formula, space group, case, functional, remark, result, experimental value
inverse perovskite Ti3InN, -, +1% biaxial strain in the (001) plane, vdW-DF3-opt1, -, "energy relative to the unstrained cell 0.541 meV/atom; mean in-plane stress, positive in tension 1.117 GPa", -
Cd4Co, "I4/m, #87", +1.5% biaxial strain in the (001) plane, PBEsol, without LO-TO splitting, highest zone-center phonon frequency 205 cm-1, -
SrLaCo, "Cmcm, #63", -, LDA, -, density of states within about 0.2 eV of the Fermi level 0.869 states/eV per atom, -
KAgO2, "Cmcm, #63", -, PBEsol, -, formation energy -0.73 eV/atom, -
H5NBr2, Imm2, on the lattice of H5NCl2, HSE06+D3, -, theoretical smallest direct gap 6.002 eV, -
MgZrCuZn, "F-43m, #216", -, HISS, -, theoretical band gap 0.00 eV, -
CuAlGaS3Br, "Cm, #8", +4.5% shear strain between [001] and [010], HSE06, -, theoretical smallest direct gap 2.465 eV, -
TiIrGe, F-43m, -, vdW-DF3-opt2, -, density of states within about 0.2 eV of the Fermi level 1.524 states/eV per atom; mean Fermi velocity 2.200 10⁵ m/s, -
VGeSi, "I4mm, #107", -, PET-OMAD-S (machine-learned potential), without LO-TO splitting, highest zone-center phonon frequency 339 cm-1, -
SrAg2PbCl6, "R-3, #148", +1.5% uniaxial strain along [1-100], r²SCAN, -, volume 29.4 Å³/atom, -
In8NP7, "P-4m2, #115", -, r²SCAN, -, volume 24.2 Å³/atom, -
TiW2Pt2Al3, P4mm, -, r²SCAN, -, density of states within about 0.2 eV of the Fermi level 0.427 states/eV per atom, -
TiRh5, "Cmmm, #65", at 15 GPa, HISS, -, volume 12.9 Å³/atom, -
YNiGa2Al4, "P4/mmm, #123", -, LDA, -, density of states within about 0.2 eV of the Fermi level 0.187 states/eV per atom, -
Mo3Ni2, "C2/m, #12", -, PBEsol, -, mean distance from the Mo site to its 14 nearest neighbours 2.790 Å, -
Ti4AgAl3, "Pmmm, #47", -, SOGGA, -, formation energy -0.30 eV/atom, -
Pt3SiGe4, "R3m, #160", -, HSE06, -, formation energy -0.11 eV/atom, -
SnPbAuI7, "P1, #1", -, RS-DDH, -, theoretical band gap 1.51 eV, -
Ta5W3, P4/mmm, -, r²SCAN+SOC, -, density of states within about 0.2 eV of the Fermi level 0.888 states/eV per atom, -
Nb4CuAl, "I422, #97", -, r²SCAN, -, density of states within about 0.4 eV of the Fermi level 0.850 states/eV per atom; highest zone-centre vibration of the computed cell 404.1 cm⁻¹, -
Au2AlGaSSe3, "P1, #1", -, PBEsol, -, bulk modulus 48 GPa, -
AlB2P3, "P3m1, #156", at 4 GPa, HSE06, -, volume 13.9 Å³/atom, -
Sn3PbSSe2Te, "Pmm2, #25", -, HSE06, -, volume 28.8 Å³/atom, -
YGdAl4, "F-43m, #216", -, SOGGA, -, lowest optical phonon at the zone centre (negative if imaginary) 136.8 cm⁻¹, -
NiSiO3, "R3c, #161", -, PBEsol, -, elastic Debye temperature 851.7 K, -
2H-SnS2, -, +0.75% shear strain between [1-100] and [0001], HSE06+D3(BJ), -, theoretical band gap 2.23 eV, "unstrained SnS2 (P-3m1): band gap = 2.2 eV (298 K, direct)"
NbO2F, Cc, -, HSE06+D3(BJ), -, lowest optical phonon at the zone centre (negative if imaginary) 67.16 cm⁻¹, -
Cd3Mg3S4Te2, "P3m1, #156", -, r²SCAN, -, lowest optical phonon at the zone centre (negative if imaginary) 23.38 cm⁻¹; lattice thermal conductivity across the c axis at 300 K 6.762 W/(m K), -
monoclinic Ba2BiSbO6, -, -, PBEsol, -, lowest optical phonon at the zone centre (negative if imaginary) 53.96 cm⁻¹; mean electronic relative permittivity 5.519; long-wavelength refractive index (mean over directions) 2.349, -
RbTe, Pbam, -, PET-OMAD-S (machine-learned potential), -, shear modulus (Hill average) 9.46 GPa; Young's modulus (Hill average) 23.44 GPa; Poisson's ratio (Hill average) 0.239; longitudinal speed of sound in a polycrystal 2.425 km/s; transverse speed of sound in a polycrystal 1.420 km/s; elastic Debye temperature 139.8 K, -
Cu2ZnSnSe3Te, Cm, +2.4% biaxial strain in the (001) plane, HSE06, doubtful, theoretical smallest direct gap 0.534 eV, -
La2Ru4SiGe3N2, Amm2, -, PET-OMat-S (machine-learned potential), -, highest zone-centre vibration of the computed cell 848.8 cm⁻¹, -